With RPBE, we obtain for Co migration along the fcc Cu Σ11 (332)[1$\bar{1}$0] symmetric tilt GB (remark: the same calculation in r2SCAN missed its lab check) an energy of the substitutional Co above the most stable state of Co there of 0.00 eV, an energy of the pair of substitutional Co and a vacancy on Cu sites above the most stable state of Co there of 0.52 eV and an energy of the Co interstitial or interstitialcy above the most stable state of Co there of 0.76 eV.